According to DFT (LDA), Al$_2$Y [I4/mmm] has an atomic volume of 20.0 Å³/atom.
At the vdW-DF3-opt1 level, BaMg4Ga2Sn [P4/mmm] shows an atomic volume of 25.2 Å³/atom.
According to DFT (LDA), Sn4SSeTe2 [R-3m] has an atomic volume of 27.3 Å³/atom.
According to DFT (LDA), Mg2Ag6B [Fm-3m] has an atomic volume of 15.8 Å³/atom.
At the r²SCAN+rVV10 level, RbPbTlBr6 [P312] (+1.5% biaxial strain in the (11-20) plane) shows an atomic volume of 38.8 Å³/atom.
At the r²SCAN50 level, magnesium germanium nitride (MgGeN$_2$) [R3m] (-0.5% [0001] uniaxial strain) shows an atomic volume of 11.4 Å³/atom.
According to vdW-DF3-opt1, ε1-Cu3Ge [Pmmn] (-1.5% uniaxial strain along [001]) has an atomic volume of 12.3 Å³/atom.
According to DFT (r2SCAN), Mo$_4$ZnAlC$_2$ [P-6m2] has an atomic volume of 13.2 Å³/atom.